* silyl-transfer reaction WBr₅ + SiH₂Cl₂ → W(SiHCl₂)Br₄ + HBr in the gas phase: ωB97X-D3(BJ) (remark: an atom bridges the metal and another atom in the product) new W–Si bond length in the first product 2.49 angstrom, Mayer bond order of the first product's new tungsten–silicon bond 0.84, partial atomic charge (Hirshfeld) on W in product 1 0.27 e
* pre-reaction complex of the gas-phase ligand exchange WH₂Cl₃ + SiH₄ → WH₃Cl₂ + SiH₃Cl, doublet spin state: ωB97X-D3(BJ) length of the extra tungsten-silicon bond connecting the two reaction partners 3.00 angstrom, Mayer bond order of the additional W–Si bond between the two reactants 0.26, net Hirshfeld charge on the first reactant moiety -0.10 e, α minus β electron population on the first reactant's atoms 0.95